Sr2Y2NaAgSe6 in Amm2, No. 38 by MVS -> harmonic average of the effective mass of holes over crystal directions 0.619 m₀
Cs2AsCl5 in I4mm, No. 107 by vdW-DF-cx -> harmonic average of the effective mass of holes over crystal directions 2.367 m₀
GaAl3P3Sb in R3m by optPBE-vdW -> harmonic average of the effective mass of holes over crystal directions 0.250 m₀
Ca2SiSe4 in Ama2, No. 40 by r²SCAN -> harmonic average of the effective mass of holes over crystal directions 1.037 m₀, highest Γ-point phonon frequency of the simulation cell 436.7 cm⁻¹
InAl2P3 in Imm2, on the lattice of InAl2As3 by GLLB-SC -> harmonic average of the effective mass of holes over crystal directions 0.353 m₀
SnHfO3 in R3m, No. 160 by PBEsol -> harmonic average of the effective mass of holes over crystal directions 0.907 m₀, VRH shear modulus G 54.10 GPa, Young's modulus (Voigt–Reuss–Hill average) 142.4 GPa, highest Γ-point phonon frequency of the simulation cell 792.0 cm⁻¹, νH 0.316, polycrystalline longitudinal elastic wave velocity vl 4.990 km/s
lithium potassium sulfate in F-43m, No. 216 by r²SCAN (remark: doubtful) -> harmonic average of the effective mass of holes over crystal directions 2.535 m₀
ZnAsP in I212121 by LDA -> harmonic average of the effective mass of holes over crystal directions 0.211 m₀